First-principles data

Q: What does HSE06 ΔSCF on r2SCAN+rVV10 geometries give for a surface Hf atom (bonded to 4 F and 4 O; 2.2 Å below the adsorbate-free surface's top heavy atom) beside intact adsorbed ZnEt2 on fluorinated monoclinic HfO2(-111), with 18.3 F per nm² (coverage 0.76 per nm²) (remark: its lab check passed, but had no case like this; the surface is metastable, as it has a lower form; a bond of the surface opens; less sure, as electrons probably drifted into a level that the hole pulls down; less sure for a transition metal in a compound)?
A: The Hf 4f7/2 binding energy shift relative to the substrate peak is 1.00 eV.